DFT results

formula & symmetry & case & theory & remark & atomic volume [A^3/atom] \\
\hline
AlSiO3 & P-31m & - & MACE-MPA-0+D3(BJ) (machine-learned potential) & - & 11.3 \\
ZnTlAlSe3Te & P1 & -1% biaxial strain in the (001) plane & r²SCAN & - & 27.7 \\
NaInO$_2$ & P6$_3$/mmc & - & r²SCAN & - & 12.5 \\
MnPd$_2$ & C2/m & - & r²SCAN & not the ground state & 15.0 \\